Simulation summary

Calculations on a Zn atom (bonded to 4 O and 1 H; to 4 O without the defect; 1.68 Å from the defect) at interstitial H (charge -1; as H on metal; nearest metals Zn at 1.7 Å, Zn at 1.7 Å, Ga at 2.9 Å, Zn at 3.2 Å and Zn at 3.2 Å) in amorphous gallium-zinc oxide (1:5 Ga:Zn) with HSE06 on r2SCAN geometries (remark: such values missed their lab check; a learned potential made the glass; usually not the lowest form at this charge) yield a quadrupole coupling C_Q of ⁶⁷Zn of -15.5 MHz.

Calculations on a Zn atom (bonded to 4 O; 3.37 Å from the defect) at an O vacancy with one H 2.7 Å away (charge -1; as H on metal; the missing O was bonded to 4 Zn; the metals nearest to the vacant site are Zn at 1.6 Å, Zn at 1.7 Å, Zn at 1.7 Å, Zn at 2.8 Å and Zn at 3.1 Å) in amorphous indium-zinc oxide (1:5 In:Zn) with DFT-r2SCAN (remark: such values missed their lab check; a learned potential made the glass; metals trap two of the electrons, and in HSE06 such forms are almost never as stable as charge +1) yield a quadrupole coupling C_Q of ⁶⁷Zn of -17.6 MHz and a field-gradient asymmetry η of 0.46.